First-principles data

Within MACE-MPA-0+D3(BJ) (machine-learned potential), InSc₂Y₂N₅ (#107) (remark: without LO-TO splitting) is found to have a highest Γ-point phonon frequency of 627 cm^-1.

MoTaN₂ (#164) was studied in SevenNet-0 (machine-learned potential) (remark: without LO-TO splitting), where its highest Γ-point phonon frequency equals 816 cm^-1.

Within PBEsol, GaIn₄P₃Sb₂ (#160) (remark: without LO-TO splitting) is found to have a highest Γ-point phonon frequency of 312 cm^-1.

Ga₂In₃ (#139) was studied in PBE (remark: without LO-TO splitting), where its highest Γ-point phonon frequency equals 117 cm^-1.

Within PET-OMat-S+D3(BJ) (machine-learned potential), In2PSb (P3m1) (remark: without LO-TO splitting) is found to have a highest Γ-point phonon frequency of 287 cm^-1.

Within PBEsol, Li4Ag2PbBi (R3m) (remark: without LO-TO splitting) is found to have a highest Γ-point phonon frequency of 315 cm^-1.

AlInS₃ (#161) was studied in SevenNet-0 (machine-learned potential) (remark: without LO-TO splitting), where its highest Γ-point phonon frequency equals 334 cm^-1.

SnGeSeTe (#160) was studied in PET-MAD-S 1.6 (machine-learned potential) (remark: without LO-TO splitting), where its highest Γ-point phonon frequency equals 177 cm^-1.

Within PBEsol, Al₄RuOs (#12) (remark: without LO-TO splitting) is found to have a highest Γ-point phonon frequency of 460 cm^-1.

Within PBEsol, Ce₂NAs (#166) (remark: without LO-TO splitting) is found to have a highest Γ-point phonon frequency of 281 cm^-1.

Within SevenNet-l3i5+D3(BJ) (machine-learned potential), In5GaSe6 (Cm) (remark: without LO-TO splitting) is found to have a highest Γ-point phonon frequency of 246 cm^-1.

Within PET-OMat-S+D3(BJ) (machine-learned potential), InGa2Al2Sb5 (R3m) (remark: without LO-TO splitting) is found to have a highest Γ-point phonon frequency of 325 cm^-1.